Computed values

K2PtH6 [Fm-3m] / r2SCAN meta-GGA / energy separation between the two highest valence bands: 0.00 eV
FePt2 [I4/mmm, No. 139] / r2SCAN meta-GGA / magnetization M: 1.30 μ_B/atom
NaCaYH6 [P-6] / r2SCAN meta-GGA / hole effective mass in the ab plane: 2.0 m₀ / m_h* along c: 1.4 m₀
LaThTaN4 [I4mm] / r2SCAN shifted to the HSE06 gap / refractive index perpendicular to the c axis at 589 nm: 3.15 / refractive index along the c axis at 589 nm: 3.23
BaMg2S3 [Immm, No. 71] / r2SCAN shifted to the HSE06 gap / n_∞: 2.15 / electronic contribution to the dielectric constant: 4.60 / index of refraction n for 589 nm light: 2.22 / Δn(λ → ∞): 0.029 / birefringence at 589 nm: 0.034 / ν_d: 21
Ti8Pt7Al15 [Imm2] / r2SCAN meta-GGA / distance between the nearest platinum and aluminum atoms: 2.51 Å / distance between the nearest titanium and platinum atoms: 2.58 Å / distance between the nearest titanium and aluminum atoms: 2.60 Å
Zr4InSnN2 [P-6m2, No. 187] / r2SCAN meta-GGA / average interband ε₂ between 800 and 2500 nm: 34
Ti12Sb3Te [Pmmm] / r2SCAN meta-GGA / magnetization M: 0.60 μ_B/atom
SrAg2PuF8 [Pmmm] / r2SCAN+U / formation energy per atom: -3.07 eV per atom
IrZnIn [Pmmm, No. 47] / r2SCAN meta-GGA / electric field gradient V_zz at Zn: 12.4 ×10²¹ V/m² / η of the EFG at Zn: 0.55 / abs(C_Q) for Zn: 36.5 MHz / frequency of the uppermost Zn NQR line: 10.4 MHz / electric field gradient V_zz at In: 34.8 ×10²¹ V/m² / η of the EFG at In: 0.50
Ca2FeNi3P4 [P-4m2] / HSE06 hybrid DFT / computed electronic band gap: 0.00 eV
Li2YbTa2O7 [I4/mmm, No. 139] / r2SCAN meta-GGA / formation energy per atom: -3.00 eV per atom